PBE+D3(BJ) gives a nanosheet of zinc tungstate in C2/c (1L nanosheet) a formation energy of -1.85 eV per atom.